Simulation summary

r2SCAN+rVV10 run on 4H silicon carbide (112̄0)/bismuth germanate (100) [I4̄3d] finished: work of separation = 2.48 J/m², shortest distance across = 1.63 Å, interface dipole = -0.26 eV
r2SCAN+rVV10 with HSE06 band edges run on I4/mmm Ba2ZrS4(001) on R-3c Al2O3(01-12) finished: valence offset (film less substrate) = 2.21 eV, conduction offset (film less substrate) = -4.63 eV
r2SCAN+rVV10 run on P4/nmm LaOBr(001) on P-6m2 WC(10-10) (remark: an idealized interface; this method failed its lab check) finished: inverse interface capacitance with relaxed ions = 6.4 m²/F, added equivalent oxide thickness with relaxed ions = 2.2 Å
r2SCAN+rVV10 run on nickel antimonide (101̄1) [P6₃/mmc]/lead titanate (100) [P4mm] finished: shortest distance across = 1.86 Å, interface dipole = 0.15 eV
r2SCAN+rVV10 with HSE06 band edges run on LaCu₂ (0001) [P6/mmm] on top of lanthanum oxide (011̄1) [P3̄m1] (remark: this method failed a lab check: a barrier's change between two metals on one substrate) finished: electron barrier = 2.14 eV, hole barrier = 3.14 eV
HSE06 with spin–orbit coupling run on In0.625Al0.0625Ga0.3125P/In0.1875Ga0.8125As on GaAs(001) finished: electron barrier from the first layer into the second = -0.269 eV, hole barrier from the first layer into the second = -0.534 eV, computed first layer's gap = 1.837 eV, computed second layer's gap = 1.035 eV
r2SCAN+rVV10 run on indium nitride (112̄0) [P6₃mc]/titanium cobalt antimonide (110) [F4̄3m] finished: work of separation = 2.17 J/m², shortest distance across = 1.82 Å, interface dipole = 0.29 eV
HSE06 with spin–orbit coupling run on germanium/Ge₀.₇₈₁₂₅Si₀.₂₁₈₇₅ interface on a (110) Si₀.₇₅Ge₀.₂₅ substrate finished: electron barrier from the first layer into the second = -0.040 eV, hole barrier from the first layer into the second = 0.239 eV, computed first layer's gap = 0.432 eV, computed second layer's gap = 0.631 eV
r2SCAN run on ScPd on Ge(111) finished: interface energy = 0.11 J/m²
r2SCAN+rVV10 with HSE06 band edges run on platinum diselenide (0001) [P3̄m1] on top of CaMg₂Sb₂ (0001) [P3̄m1] (remark: this method failed a lab check: a barrier's change between two metals on one substrate) finished: electron barrier = 1.33 eV, hole barrier = -0.15 eV
r2SCAN run on yttrium monosilicide on top of aluminum nitride (0001̄) finished: interface energy = 1.96 J/m²
r2SCAN run on yttrium on top of InAlAs₂ (110) finished: interface energy = -2.82 J/m²